OH-terminated wz-CoO(0001), 5.7 bridge-bonded OH per nm², a model for cobalt's native oxide, reaction SiMe3(NMe2) → SiMe3* + NMe2* (SiMe3(NMe2) = (dimethylamino)trimethylsilane), 10 Pa gas pressure, 1.40 nm² cell
functional: transition-state theory on optB88-vdW//r2SCAN+rVV10
remark: r2SCAN+rVV10 missed its lab check on sticking probabilities; a higher saddle may lie on the way; no saddle was found; the product can fall back, so it assumes a further step that takes 1 s; this method nearly closes the oxide's gap; with estimated vibrations
log10(r_net / s⁻¹) per site at 150 °C, competing reactions neglected: -1.9
log10(r_net / s⁻¹) per site at 250 °C, competing reactions neglected: -4.3
log10(r_net / s⁻¹) per site at 350 °C, competing reactions neglected: -5.9
log10(r_net / s⁻¹) per site at 450 °C, competing reactions neglected: -7.0

bare Mo(110), reaction [C5H4N]* + Ru(tmm)(CO)3 → [C5H4N]Ru(tmm)(CO)2* + CO (Ru(tmm)(CO)3 = tricarbonyl(trimethylenemethane)ruthenium) at a full inhibitor layer of pyridine (bound by pyridine → C5H4N* + ½ H2; 4.6 per nm²), 1.54 nm² cell, gas at 10 Pa
functional: transition-state theory on rev-vdW-DF2//r2SCAN+rVV10
remark: not checked against measurements; from a constrained structure, not a true saddle; with estimated vibrations
log10 of the surface reaction rate constant relative to the adsorbed state, k in s⁻¹, T = 250 °C: -32.2

amorphous InGaZnO4 of low density (5.24 g/cm³), Ga atom (bonded to 4 O; 3.27 Å from the defect) at an O vacancy holding one H (charge -1; as H on metal; the missing O was bonded to 1 Ga and 2 Zn; nearest metals Zn at 1.3 Å, Zn at 1.6 Å, Ga at 1.7 Å, In at 3.1 Å and Zn at 3.5 Å)
functional: r2SCAN
remark: not checked against measurements; a learned potential made the glass; metals trap two of the electrons, and in HSE06 such forms are almost never as stable as charge +1; without the cell's charged background, about 0.2 eV higher per unit of positive charge; with the core hole its sign may differ
Ga 1s XPS binding energy shift (initial-state approximation) referenced to the mean of all Ga sites in the defect-free film: -0.26 eV
Ga 1s binding energy shift without final-state effects, relative to the same atom in the absence of the defect: -0.09 eV

amorphous SiO2 with 4.1 OH per nm², reaction Ru(tmm)(CO)3 → Ru(tmm)(CO)2* + CO (Ru(tmm)(CO)3 = tricarbonyl(trimethylenemethane)ruthenium) at a full inhibitor layer of butylphosphonic acid (bound by BuPO3H2 + OH* → PC4H10O3* + H2O; 3.4 per nm²), 1.45 nm² cell, gas at 10 Pa
functional: transition-state theory on rev-vdW-DF2//r2SCAN+rVV10
remark: not checked against measurements; from a constrained structure, not a true saddle; one patch of a glass that a learned potential made; the slab has a lower form; with estimated vibrations
log10 of the surface reaction rate constant relative to the adsorbed state, k in s⁻¹, T = 250 °C: -25.2

PtSe2 (top)/ZrS2 (bottom) bilayer with antiparallel alignment and AbC AcB stacking, anion positions in capital letters, lowest plane first, strained to remove the lattice mismatch
functional: HSE06-D3(BJ) on r2SCAN+rVV10 geometries
remark: not checked against measurements
electrostatic potential step Δφ across the slab (vacuum above minus below): -16.4 mV

adsorbate-free Mo(110) paired with beta-Si3N4(0001) having 6.0 OH and 6.0 NH per square nanometre, initial uptake of MoCl5 after the inhibitor butanal (100 Pa; a layer with a one-molecule gap in each cell wherever it stays), partial pressure of the precursor: 10 Pa
functional: transition-state theory on r2SCAN+rVV10 (no better than guessing on published processes)
remark: this method missed its lab check on sticking probabilities; first steps on ideal surfaces, not a film's selectivity; the slab has a lower form; this approach missed its lab check on selectivity; uptake on Mo(110) is rough; uptake on hydroxylated Si3N4 may be too high
base-10 logarithm of the Mo(110)-to-hydroxylated-Si3N4 uptake rate ratio at 400 °C: 4.7

Si adatom on Rh-terminated Pnma Rh2Si(100), unreconstructed surface, lowest-energy termination
functional: RPBE
remark: the same calculation in r2SCAN missed its lab check on pure metals' adatoms
migration energy barrier in the [010] direction: 1.03 eV
Q∥ (E_f + Em) for diffusion parallel to [010], stoichiometric crystal at 300 °C: 2.42 eV
migration barrier across [010]: 1.14 eV
Arrhenius activation energy for diffusion (formation + migration) at right angles to [010], stoichiometric material at 300 °C: 2.53 eV

hydroxylated monoclinic HfO2(001), with 7.6 bridging OH per nm², O atom (in ClMoO2; bonded to Mo, and to Hf of the surface) of the adsorbed product of the step O-H* + MoO2Cl2 → O-MoO2Cl* + HCl, coverage 0.95 per nm²
functional: r2SCAN+rVV10
remark: the product may have lower forms
bond length d(O-Mo): 1.75 angstrom
O–Hf bond length to the surface: 2.28 angstrom
height relative to the topmost heavy atom of the surface before adsorption: 0.9 angstrom

4H-SiC(0001), with one H on each top Si atom, after adsorbing 12.2 O per nm², 0.98 nm² surface cell
functional: r2SCAN+rVV10
remark: a rebuilt layer, which a real surface needn't reach; on the hexagonally stacked one of this polytype's two terraces
average Bader charge of added O bonded to 2 Si, at least one of which lies more than 0.6 Å above it: -1.70 e
mean bond length d_O–Si of an added O atom bound to 2 Si with at least one of them over 0.6 Å higher than itself: 1.624 angstrom

isolated Mo adatom on Co(0001) with 25% Zn in the top layer
functional: RPBE
remark: the added element's arrangement is assumed
closest Co separation at the diffusion saddle point (lowest-barrier hop): 2.17 angstrom
height above the topmost atom of the clean surface at the saddle point of the lowest-barrier hop: 1.53 angstrom
q_Bader at the saddle point of the easiest hop: 0.34 e
absolute value of the Hirshfeld-projected spin moment on the adatom, easiest-hop TS: 3.00 μB

H-terminated Si(111) (one H per surface Si) after addition of 2.6 HCl per nm², recoil ejection of Cl from the surface, PKA: outermost Cl with 1 Cl–Si bond to the surface, E_PKA = 3.997 eV, direction: outward normal, cell: 1.15 nm², temperature: 0 K, one trajectory
functional: r2SCAN molecular dynamics
outward normal displacement of Cl at t = 281.07 fs: 3.52 angstrom

N(CH3)2(a) → CH3NCH2(a) + H(a) on the (110) face of CsCl-prototype RuSi terminated by both Ru and Si
functional: harmonic transition-state theory on rev-vdW-DF2
remark: this method missed its lab check on barriers
log₁₀ of the forward rate constant kf (s⁻¹) at 200 °C: 6.3
log₁₀ of the forward rate constant kf (s⁻¹) at 300 °C: 7.4
log₁₀ of the forward rate constant kf (s⁻¹) at 400 °C: 8.2
log10(k_rev/s⁻¹) at 300 °C, per site at unit coverages: 7.6

amorphous Ga-Zn oxide (Ga:Zn = 2:1), O atom (neighbours Ga at 1.86 Å (which has 3 O), Ga at 1.88 Å (4 O), Ga at 1.89 Å (4 O); 5.42 Å from the defect) at an O vacancy holding one H (charge 0; as H on metal; the missing O was bonded to 2 Ga and 1 Zn; nearest metals Ga at 1.9 Å, Ga at 2.0 Å, Zn at 2.1 Å, Ga at 2.6 Å and Zn at 3.1 Å)
functional: LAK on r2SCAN geometries
remark: a learned potential made the glass; this form is never the stable one in HSE06
spin-up minus spin-down s-electron count in the atomic PAW sphere: 0.007 electrons
α minus β p-electron population in the atom's PAW sphere: 0.045 electrons

the reaction Cu(acac)2* → Cu(acac)* + acac* on Al-terminated θ-CuAl2(001) precovered with 2.7 C2H5 per nm², 1.83 nm² cell, acac: acetylacetonate
functional: harmonic transition-state theory on rev-vdW-DF2
remark: this method missed its lab check on clean surfaces' barriers; the surface itself rearranges; a bond is so stretched that an adsorbate may be little more than its pieces; it may split as it lands; the saddle has no imaginary mode on a rigid slab; may be too fast, as any rise to the separated fragments isn't counted
log₁₀ of the forward rate constant kf (s⁻¹) at 200 °C: 8.7
log₁₀ of the forward rate constant kf (s⁻¹) at 300 °C: 9.3
log₁₀ of the forward rate constant kf (s⁻¹) at 400 °C: 9.7

clean InP(110), reaction Mg(C5H5)2(g) → MgC5H5* + C5H5* (dissociative adsorption; MgC5H5 goes to the In atom and C5H5 to the P atom) at two top atoms that surface each other across a trough (bare In and bare P), 1.47 nm² cell
functional: r2SCAN+rVV10
zero-point correction to the activation barrier (from an intermediate): -0.02 eV
ZPE correction to the transition state energy, referenced to the separated reactants: -0.02 eV
ΔE_ZPE of adsorption, prior to reaction: 0.00 eV
zero-point energy correction to the reaction energy from the separated reactants to the product: 0.00 eV

wurtzite GaN with Sc on 33.3% of the cation sites, (0001) film at +2% biaxial strain, one quasi-random Ga32Sc16N48 cell, uniform polarization reversal through the layered hexagonal structure
functional: r2SCAN+rVV10
remark: this method missed its lab check; real films switch at far lower fields
theoretical intrinsic coercivity from the steepest slope of the polarization-reversal path, forward: 19.1 MV/cm
intrinsic coercive field from max. dE/dP along the path, backward switching: 19.1 MV/cm